Calculated properties

| Crystal | Case | Method | Highest force resisting the escape of Ge from the surface [eV/Å] | Displacement of Ge along the outward surface normal at the maximum restoring force [Å] | Ejection angle from the surface normal as the Ge clears the surface [°] | Parallel kinetic energy E_∥ of Ge on clearing the surface [eV] | Kinetic energy of the substrate when Ge clears the surface [eV] | Maximum slab-atom displacement d_max as the Ge clears the surface [Å] |
|---|---|---|---|---|---|---|---|---|
| bare (100) face of Ge with tilted dimers in p(2×2) periodicity | recoil ejection of Ge from the surface, outermost germanium atom, bonded to 3 Ge neighbors in the surface, launched outward along the normal with 6.674 eV, 1.28 nm² surface cell at 0 K, one trajectory | r2SCAN molecular dynamics | 3.11 | 1.02 | 43 | 0.38 | 0.24 | 1.11 |